Computed values

We ran HSE on AlGaSeTe<sub>3</sub>Zn in P1, triclinic and found that its harmonic mean of the directional hole effective masses is 0.315 m_0 and its formation energy referenced to the P1 phases of ZnAl<sub>2</sub>SeTe<sub>3</sub> and ZnGa<sub>2</sub>SeTe<sub>3</sub> is 0.772 meV per atom. When the (0 0 1) facet of CaF<sub>6</sub>Ti in Fm-3m, cubic (4.1 Å slab) is calculated with SOGGA, the ionisation energy is 8.83 eV. We ran HSE on Ba4Sc2TaSnO12 in I4/mmm and found that its volume per atom is 14.1 Å^3/atom. When Al<sub>4</sub>As<sub>3</sub>GaP<sub>2</sub> in Imm2, orthorhombic is calculated with r²SCAN, the a-axis length is 3.955 angstrom, the b lattice parameter is 3.955 angstrom and the cell length c is 27.93 angstrom.